DFT results

According to DFT-HSE06, a vanadium substitutional on niobium in B-Nb<sub>2</sub>O<sub>5</sub> [C2/c, monoclinic] (site fraction 1/8) has a substitution energy of 1.81 eV.

According to DFT-r2SCAN, the neutral V<sub>Cl</sub> defect in a sheet of ZrCl (36-atom host supercell) has a thickness excluding van der Waals radii of 6.135 Å, a mean outward NN displacement Δr around the defect of 0.013 Å and a maximum host-atom displacement Δr<sub>max</sub> of 0.050 Å.

According to DFT-HSE06, the Ge<sub>Co</sub> defect (site 1 of 2) in orthorhombic Co<sub>2</sub>Si (site fraction 1/16) has an electronic DOS in a window of about ±0.4 eV centered on the Fermi energy of 0.189 states/eV per atom, a spin polarisation near the Fermi level of 19.77 %, a total magnetic moment per cell of 15.16 μ_B and a maximum local spin moment of 1.901 μ_B.

At the GW (G₀W₀@r2SCAN) level, the neutral H<sub>i</sub> defect in Rb<sub>2</sub>Pt<sub>3</sub>S<sub>4</sub> [Fmmm, orthorhombic] (36-atom host supercell) shows a theoretical energy gap between occupied and unoccupied states of 1.119 eV.